DFT results

At the PBE+D3(BJ) level, HfSnSe₄ (space group P3̄m1) ((0001)-plane biaxial strain: -0.8%) shows an out-of-plane strain ε_⊥ for the (0001) orientation of 0.456 %.

In the lab, ZnO (F-43m) shows a band gap of 3.27 eV (zinc blende). At the GW (G0W0@PBE) level, zinc-blende ZnO shows a calculated energy gap of 1.7 eV.

At the r²SCAN level, Y₂Re₄SiGeC₂ (space group Amm2) ((001)-plane biaxial strain: -1.2%) shows a d_max from C to its first coordination shell of 1.944 Å and an out-of-plane strain ε_⊥ for the (001) orientation of 1.081 %.

When unstrained C (4-coordinated C) is measured, the refractive index is 2.42 (at 589 nm). When unstrained C (diamond, Fd-3m) is measured, the electronic permittivity is 5.66. When unstrained C (graphite, P63/mmc) is measured, the size of the birefringence is 0.5 (single crystal). According to PBEsol, 4H diamond (carbon) (under uniaxial strain of -0.8% in the [0001] direction) has a minimum optical phonon frequency ω_min at the Γ point (imaginary modes negative) of 388.6 cm^-1, an orientationally averaged electronic relative permittivity ε_r,∞ of 5.842, a n_avg (long-wavelength limit, mean over directions) of 2.417 and an optical birefringence (extraordinary minus ordinary) of 0.027.